InSbSeTe₂, two-dimensional crystal, +3% biaxial strain in its plane by PBE => mean distance to the nearest neighbour 2.953 Å, height between the outermost atoms 6.743 Å, shortest distance from Se to its first shell of neighbours 2.868 Å, longest distance from Se to its first shell of neighbours 2.868 Å